DFT results

LDA predicts that the (11-20) facet of CuSi2P3 [P3m1, No. 156] (slab thickness = 3.8 Å) has an electron affinity χ of 4.52 eV.
r2SCAN gives the (010) surface of Sb4Se3Te3 [C2/m] (4.1 Å film) an electron affinity χ of 3.64 eV.
PBE+D3(BJ) predicts that a 2D sheet of ordered In0.75Ga0.25Te [Pm, No. 6] (2-layer slab) (remark: doubtful) has an electron affinity χ of 4.16 eV.
r2SCAN predicts that the (110) facet of ordered RbCl0.5Br0.5 [P4/mmm, No. 123] (slab thickness = 11.6 Å) has an electron affinity χ of 1.00 eV.
HSE06@PBE gives a 2D sheet of SnGePI [Pmn21, No. 31] (1L) an electron affinity χ of 3.90 eV.
HSE06@PBE gives a film, in (110) orientation, of zinc tin antimonide (ZnSnSb2) (approximately 9 Å thick, with As on the outermost Sb sites) an electron affinity χ of 4.26 eV.
SCAN predicts that a sheet of BiSbSeTe2 has an electron affinity χ of 4.56 eV.
HSE06@PBE gives a 2D sheet of WSTe (remark: doubtful) an electron affinity χ of 4.13 eV.
LDA predicts that a 2D sheet of MnP2GeSe6 [C2, No. 5] (2-layer slab) has an electron affinity χ of 4.51 eV.
r2SCAN+D4 gives a sheet of In2SeS [P-3m1] (2 layers) an electron affinity χ of 4.38 eV.
r2SCAN predicts that the (11-20) facet of w-boron nitride [P63mc, No. 186] (slab thickness = 10.2 Å) has an electron affinity χ of 2.34 eV. In the lab, BN (cubic, F-43m) shows an electron affinity of -0.3 eV.
rev-vdW-DF2 predicts that the (010) facet of ordered Sc0.8In0.2N [Immm, No. 71] (slab thickness = 9.1 Å) has an electron affinity χ of 3.46 eV.
r2SCANh gives a sheet of B6P5N an electron affinity χ of 3.62 eV.
r2SCAN+D4 predicts that a 2D sheet of aluminum trichloride (AlCl3) [C2/m, No. 12] (2-layer slab) has an electron affinity χ of 2.12 eV.
HSE06+D3(BJ)-ATM predicts that the (110) surface of HfPtS2Se2 [Imm2] (10.6 Å film) has an electron affinity χ of 5.29 eV.
PBE+D3(BJ) predicts that the (100) facet of ordered Si0.5Ge0.5O2 [P-421m, No. 113] (slab thickness = 4.4 Å) has an electron affinity χ of 4.13 eV.
HSE06@PBE gives the (001) facet of bismuth(III) phosphate (BiPO4) [Cmcm, No. 63] (slab thickness = 14.4 Å) an electron affinity χ of 3.02 eV.
r2SCAN gives the (111) surface of vacancy-ordered double perovskite Rb2TeCl6 [Fm-3m] (18.3 Å film) an electron affinity χ of 3.44 eV.
HSE06@PBE gives a 2D sheet of indium monoiodide (InI) [Cmcm, No. 63] (1L) an electron affinity χ of 2.39 eV.
PBEsol predicts that the (100) facet of AlGaInAs3 [Imm2, No. 44] (slab thickness = 6.2 Å) has an electron affinity χ of 4.88 eV.
LDA predicts that a 2D sheet of shcherbinaite (vanadia) (1L) has an electron affinity χ of 6.98 eV. In the lab, V2O5 (Pmmn) shows an electron affinity of 6.46 eV.
PBEsol+D3(BJ) gives the (100) facet of Ga2InSb3 [I-4m2, No. 119] (slab thickness = 6.6 Å) an electron affinity χ of 4.41 eV.
HSE06@PBE gives the (11-20) facet of ordered Cd0.5Zn0.5S [R3m, No. 160] (slab thickness = 7.9 Å) an electron affinity χ of 3.79 eV.
PBEsol predicts that the (010) facet of ZnSiS3 [Cc, No. 9] (slab thickness = 16.7 Å) has an electron affinity χ of 4.31 eV.
HSE06 predicts that the (010) facet of VTaO5 [P21/m, No. 11] (slab thickness = 7.4 Å) has an electron affinity χ of 4.59 eV.
r2SCAN predicts that the (10-10) facet of α-quartz silicon dioxide (slab thickness = 7.2 Å) has an electron affinity χ of 4.87 eV. Experimentally, SiO2 (amorphous) has an electron affinity of 0.9 eV (298 K).
PBEsol gives the (11-20) facet of ordered Al0.5In0.5N [R3m, No. 160] (slab thickness = 9.9 Å) an electron affinity χ of 4.36 eV.
r2SCAN gives a neutral Cl vacancy (site 1 of 2) in a sheet of Zr4N4Cl3Br (36-atom cell) an electron affinity χ of 4.46 eV.
PBE+D3(BJ) gives a 2D sheet of 3R-tungsten disulphide (3-layer slab) (remark: doubtful) an electron affinity χ of 3.85 eV.
r2SCAN gives a 2D sheet of boron monophosphide (BP) [P-6m2, No. 187] (2-layer slab) (remark: doubtful) an electron affinity χ of 4.40 eV.
PW91 predicts that the (11-20) surface of ZnSiN2 [P3m1] (6.1 Å film) has an electron affinity χ of 4.06 eV.
LDA predicts that the (110) facet of indium(III) antimonide (InSb) (slab thickness = 6.9 Å) has an electron affinity χ of 4.74 eV. In experiments on it, the electron affinity is 4.59 eV (single crystal, (110) face, photoelectric threshold minus gap).